| Compound | Symmetry | Case | Theory | Remark | Apparent Hall density at T = 295 K based on the magnitude of the average RH [×10²² cm⁻³] | Hall-effect mobility at 295 K per nm of carrier mean free path [cm2/V·s] |
|---|---|---|---|---|---|---|
| NaSi6 | Cmcm | r2SCAN structure, axes a < b < c | HSE06 + Boltzmann transport with a constant mean free path | the same calculation in r2SCAN missed its lab check; so anisotropic that a polycrystal's value can lie far from the mean | 0.977 | 2.71 |
| Ti₄AlN₃ | P6₃/mmc, hexagonal | r2SCAN-optimized geometry | PBEsol + Boltzmann transport with a constant mean free path | the same calculation in r2SCAN missed its lab check | 2.15 | 0.518 |
| InPd₂ | Pnma, orthorhombic | r2SCAN-relaxed structure, b < a < c | LAK + Boltzmann transport with a constant mean free path | the same calculation in r2SCAN missed its lab check; the mean Hall coefficient's sign depends on the scattering that is assumed; so anisotropic that a polycrystal's value can lie far from the mean | 13.7 | 0.361 |
| Ru₂CsAs₂ | I4/mmm, tetragonal | r2SCAN-optimized geometry | HSE06 + Boltzmann transport with a constant mean free path | the same calculation in r2SCAN missed its lab check; so anisotropic that a polycrystal's value can lie far from the mean | 1.09 | 2.51 |
| Nb₅Se₄ | I4/m, tetragonal | r2SCAN-optimized geometry | r2SCAN + SOC + Boltzmann transport with a constant mean free path | the same calculation in r2SCAN missed its lab check | 2.13 | 1.37 |
| Sn₃AuNa₂ | P6₃/mmc, hexagonal | r2SCAN-optimized geometry | PBEsol + Boltzmann transport with a constant mean free path | the same calculation in r2SCAN missed its lab check; the mean Hall coefficient's sign depends on the scattering that is assumed | 0.339 | 3.88 |
| Ga₃Pd₇ | C2/m, monoclinic | r²SCAN geometry, b < c < a setting | LAK + Boltzmann transport with a constant mean free path | the same calculation in r2SCAN missed its lab check; so anisotropic that a polycrystal's value can lie far from the mean | 15.3 | 0.221 |
| ε-ZrH₂ | - | r2SCAN-optimized geometry | r2SCAN + SOC + Boltzmann transport with a constant mean free path | the same calculation in r2SCAN missed its lab check | 1.58 | 2.00 |